First-principles data

| crystal | symmetry | system | experiment | method | remark | result |
|---|---|---|---|---|---|---|
| aluminium monoselenide | C2/m, #12 | - | - | r2SCAN+D3(BJ) | - | CBM effective mass 0.44 m_e |
| Mo1 S1 Se7 W3 | P3m1, #156 | - | - | PBE0@PBE | - | computed largest energy gap near the Fermi level 2.001 eV; computed E_LUMO − E_HOMO 2.001 eV |
| aluminum trichloride | C2/m, #12 | 2D sheet, number of layers: 3 | - | PBE0@PBE | - | electron affinity χ 1.6 eV |
| Be5 O4 S1 | R3m, #160 | selenium substituting for sulfur (Se_S), 1 out of 4 | - | rSCAN | doubtful: it includes the strain energy of another functional's geometry | substitution energy E_sub 2.1 eV |
| wurtzite gallium mononitride | P63mc, #186 | neutral interstitial nitrogen (N_i), supercell of 36 atoms | - | PBEsol | - | M_tot per cell 1 μ_B; largest local magnetic moment (spin contribution) 0.264 μ_B |
| C1 N1 Ti2 | P-1, #2 | neutral titanium vacancy (V_Ti) (next to 4 C and 2 N), pure-element reservoirs, 32-atom supercell | - | PET-OMAD-S (machine-learned potential) | - | defect formation energy 6.6 eV |
| Al4 As5 Ga2 P1 | P3m1, #156 | germanium substituting for arsenic (Ge_As) (site 5 of 5), 1 out of 15 | - | r2SCAN | doubtful: it includes the strain energy of another functional's geometry | substitution energy E_sub 2.2 eV |
| Al2PAs | R3m | - | - | GFN1-xTB (tight binding) | - | mean atomic volume 21 Å³/atom |
| HfZrN2 | P-6m2 | neutral N vacancy, 36-atom cell | - | PBE | - | DOS within ~0.4 eV of E_F 0.274 states/eV per atom |
| Cl6 In1 Li1 Rb2 | R-3m, #166 | - | - | r2SCAN | - | CBM effective mass 0.81 m_e |
| N-melilite (Y2Si3N4O3) | - | - | - | LDA | - | computed band-gap energy 2.7 eV |
| Al3 As1 P1 Sb1 | Cm, #8 | - | - | HSE06@PBE | - | computed band-gap energy 1.5 eV |
| Hg1 Pt2 Te3 | P-3m1, #164 | - | - | PET-OMat-S (machine-learned potential) | - | mean atomic volume 26 Å³/atom |
| metallic lithium | - | slab model of the (110) surface, thickness ~11 Å, Sc replacing the outermost Li atoms | - | PBE | - | computed band-gap energy 0.0 eV |
| YTaO4 | I-4m2 | neutral O vacancy (next to 1 Ta and 2 Y), 30-atom cell | undoped YTaO4 (phase not stated): optical gap 5.0 eV (luminescence excitation spectrum) | B3LYP | doubtful: the k-mesh, or the interpolation on it, may be too coarse | computed largest energy gap near the Fermi level 3.051 eV |
| chromium(III) tantalate | Cmmm, #65 | in-plane biaxial strain of -3%, (001)-oriented, i.e. {001} in the tetragonal setting | - | PBEsol | - | largest local magnetic moment (spin contribution) 2.969 μ_B |
| Ca1 H12 I2 O6 | P321, #150 | sulfur substituting for iodine (S_I), 1 out of 4 | - | PBE0@PBE | doubtful | computed largest energy gap near the Fermi level 2.336 eV |
| Cl5 I1 Mg3 | P31m, #157 | neutral interstitial chlorine (Cl_i), supercell of 27 atoms | - | LDA | - | M_tot per cell 1 μ_B; largest local magnetic moment (spin contribution) 0.513 μ_B |
| Hf1 S4 Zr1 | P2/m, #10 | 2D sheet, 1 monolayer | - | PBE0+D3(BJ) | - | ionisation energy 7.4 eV |
| Sb1 Zr1 | - | slab model of the (001) surface, thickness ~8 Å, Ga replacing the outermost Sb atoms | - | r2SCAN | - | WF 3.6 eV |
| Al6 As2 Ga1 In1 P6 | Cm, #8 | - | - | GFN1-xTB (tight binding) | - | Voigt–Reuss–Hill shear modulus 32.79 GPa; E_VRH 84.78 GPa; maximum phonon frequency at Γ (simulation cell) 413.2 1/cm; E_mix (ref. GaAl3P3As and InAl3P3As, both R3m) -12.47 meV atom⁻¹ |
| Bi2 O8 Ti1 W1 | C2, #5 | nitrogen substituting for oxygen (N_O) (site 4 of 4), with 6.25% nitrogen | - | PBE | - | M_tot per cell 1 μ_B |
| In1 N3 Sc2 | P-3m1, #164 | magnesium substituting for indium (Mg_In), 1 out of 8 | - | SCAN | - | computed largest energy gap near the Fermi level 1.254 eV; computed E_LUMO − E_HOMO 0.000 eV |
| β-trigermanium tetranitride(0001) surface | - | 4.6 Å slab | - | HSE06@PBE | - | electron affinity χ 5.5 eV |